Ti(HI)NI on the N/Ti-terminated (100) surface of TiN; rev-vdW-DF2; Ti–N bond distance in the adsorbate 1.73 Å